Calculated properties

At the LC-ωPBE-D3(BJ)/SMD//B3LYP-D4 level, the aqueous cleavage of the Si-N bond of Si(OSi(OH)3)(OH)2-NHSiH3 (a cluster model of nitride with silica on it) by HF with H3PO4 (associative mechanism, 3 additional explicit waters, preformed etchant complex at 1 mol/L) (remark: this method missed its lab check; ωB97M-V's Si-N barriers are far below those from measured etch rates) shows an activation free energy at 25 °C (largest rise from the reactants or any earlier minimum) of 23.9 kJ/mol and a log10 k (Eyring, per bond, k in s⁻¹, 25 °C, 1 M preassociated etchant) of 8.6.
At the ωB97M-V/SMD//B3LYP-D4 level, HF-induced Ge-Ge bond breaking in GeH2(GeH3)-GeH3 (a germanium cluster model) in water (no extra explicit H2O, [etchant] = 1 M, direct route, no adduct) (remark: this method missed its lab check; ωB97M-V's barriers for Ge and SiGe are far above those from measured etch rates) shows an activation free energy at 25 °C (largest rise from the reactants or any earlier minimum) of 193.7 kJ/mol, a log10(k_Eyring/s⁻¹) per bond at 25 °C with 1 mol/L etchant of -21.1 and a log_10 of the per-bond second-order Eyring rate constant (M⁻¹ s⁻¹) at 25 °C in the dilute limit of -21.1.
At the PBE0-D3(BJ)/SMD//B3LYP-D4 level, the H3PO4-assisted Si-Ge hydrolysis step in aqueous etching of SiGe (modeled by the SiH(GeH3)2-GeH3 cluster) (3 extra explicit H2O, [etchant] = 1 M, direct route, no adduct) (remark: this method missed its lab check; ωB97M-V's barriers for Ge and SiGe are far above those from measured etch rates) shows an activation free energy at 25 °C (largest rise from the reactants or any earlier minimum) of 133.8 kJ/mol and a log10(k_Eyring/s⁻¹) per bond at 25 °C with 1 mol/L etchant of -10.6.
According to ωB97M-V/SMD//B3LYP-D4, Si-N bond scission by aqueous H3PO4 in Si(NH2)2(OH)-NHSiH3 (a model cluster for Si3N4) (associative pathway, 6 additional explicit waters, etchant concentration 1 mol/L) (remark: this method missed its lab check; probably overstates the barrier, as another protonated group would leave first; another path, with a much lower barrier, may be taken instead; ωB97M-V's Si-N barriers are far below those from measured etch rates) has an activation free energy at 25 °C (largest rise from the reactants or any earlier minimum) of 40.6 kJ/mol and a log10(k_Eyring/s⁻¹) per bond at 25 °C with 1 mol/L etchant of 5.7.
According to LC-ωPBE-D3(BJ)/SMD//B3LYP-D4, the aqueous oxidation of the Si-Si bond of SiF3-SiH2CH3 (a cluster model of carbon-doped silicon) by peracetic acid (explicit solvation by 3 extra waters, 1 molar etchant, oxidation in more than one elementary step) (remark: this method missed its lab check) has an activation free energy at 25 °C (largest rise from the reactants or any earlier minimum) of 74.7 kJ/mol and a log10(k_Eyring/s⁻¹) per bond at 25 °C with 1 mol/L etchant of -0.3.
At the LC-ωPBE-D3(BJ)/SMD//B3LYP-D4 level, the aqueous cleavage of the Si-N bond of Si(CH3)(OH)2-NHSiH3 (a cluster model of SiCN) by H3PO4 with H3O⁺ (3 further explicit waters, etchant at 1 mol/L, its parts already together, associative path) (remark: this method missed its lab check; ωB97M-V's Si-N barriers are far below those from measured etch rates) shows an activation free energy at 25 °C (largest rise from the reactants or any earlier minimum) of 40.6 kJ/mol and a log10 k (Eyring, per bond, k in s⁻¹, 25 °C, 1 M preassociated etchant) of 5.7.
According to ωB97M-V/SMD//B3LYP-D4, the H3PO4-assisted hydrolysis of the Ge–H bond in GeH3-H in aqueous solution (3 extra explicit H2O, [etchant] = 1 M, direct route, no adduct) (remark: this method missed its lab check; ωB97M-V's barriers for Ge and SiGe are far above those from measured etch rates) has an activation free energy at 25 °C (largest rise from the reactants or any earlier minimum) of 160.1 kJ/mol, a log10(k_Eyring/s⁻¹) per bond at 25 °C with 1 mol/L etchant of -15.2 and a log_10 of the per-bond second-order Eyring rate constant (M⁻¹ s⁻¹) at 25 °C in the dilute limit of -15.2.
According to PBE0-D3(BJ)/SMD//B3LYP-D4, the aqueous cleavage of the Si-Ge bond of Si(GeH3)3-GeH3 (a cluster model of SiGe) by HF2⁻ with NH4⁺ (3 further explicit waters, etchant at 1 mol/L, its parts already together, an alternative to the lowest path found, associative path) (remark: this method missed its lab check; ωB97M-V's barriers for Ge and SiGe are far above those from measured etch rates) has an activation free energy at 25 °C (largest rise from the reactants or any earlier minimum) of 122.3 kJ/mol.